First-principles data

cubic V6RuCo (#200) / HISS / density of states within about 0.4 eV of the Fermi level 0.473 states/eV per atom
tetragonal ScPt6Al (#123) / PBEsol / density of states within about 0.4 eV of the Fermi level 0.550 states/eV per atom